Calculated properties

Q: What does r²SCAN+rVV10 give for the •Si≡O3 defect near the interface of SiO2 on Si-strained Si0.5Ge0.5(001) (3.6 Å into the amorphous SiO2 from interface 2, total charge 0, reaction: Si-H + HF → Si-F + H2) (remark: one path at one site in one model; not checked against measurements)?
A: The energy of the transition state relative to the neutral passivated site alone and HF in the gas is 1.00 eV, the energy of the final state relative to the neutral passivated site alone and HF in the gas is -1.61 eV and the reaction energy from separated reactants to separated products is -1.52 eV.